First-principles data

Compound; Case; Functional; Remark; ¹⁷O NMR quadrupolar coupling parameter C_Q [MHz]
InGaZnO₄ (amorphous); "O atom (bonded to 2 In and 2 Zn; 2.70 Å from the defect) at an O vacancy (charge 0; the missing O was bonded to 3 In and 1 Zn; nearest metals In at 1.7 Å, Zn at 1.7 Å, In at 2.3 Å, In at 2.6 Å and Ga at 3.6 Å)"; LAK on r2SCAN geometries; "such values missed their lab check; a learned potential made the glass; the sign means little, as η is near 1"; 1.93